Task: estimate the r²SCAN+rVV10 result for NaBBr4 (Cmcm, orthorhombic).
Answer: density 3.51 g cm⁻³, energy relative to competing phases 42 meV per atom and E_coh 3.16 eV atom⁻¹

Measurements on K2Sn2O3 (R-3m) find a density of 3.98 g/cm³ (rhombohedral).
Task: estimate the r2SCAN result for rhombohedral K2Sn2O3 (R-3m).
Answer: density 4.06 g cm⁻³ and E_coh 3.98 eV atom⁻¹

Task: estimate the r2SCAN result for LiVSe2 (P63/mmc, hexagonal).
Answer: density 5.01 g cm⁻³, energy relative to competing phases 47 meV per atom and E_coh 3.94 eV atom⁻¹

In experiments on BaIBr (Pnma), the density is 5.2 g/cm³ (single crystal, Eu-doped).
Task: estimate the r²SCAN+rVV10 result for BaIBr (barium bromide iodide) (Pnma, orthorhombic).
Answer: density 5.16 g cm⁻³, energy relative to competing phases -46 meV per atom and E_coh 4.09 eV atom⁻¹